DFT results

Br_Te in free-standing monolayer 2H-MoTe<sub>2</sub>; rev-vdW-DF2 (remark: a carrier spreads over the cell; a lower bound, as the guest's own compounds aren't counted; not checked against measurements); ΔH<sub>f</sub>(q = 0), Mo-rich, Br referenced to its elemental solid: 0.47 eV; ΔH<sub>f</sub>(q = 0), Te-rich, Br referenced to its elemental solid: 0.73 eV
substitutional Ir on the Pt site in freestanding 1T-PtSe<sub>2</sub> monolayer; r2SCAN+rVV10 (remark: a lower bound, as the guest's own compounds aren't counted; not checked against measurements); E<sub>f</sub> (q = 0, Pt-rich, μ_Ir = μ(fcc Ir)): 0.91 eV; E<sub>f</sub> (q = 0, Se-rich, μ_Ir = μ(fcc Ir)): -0.16 eV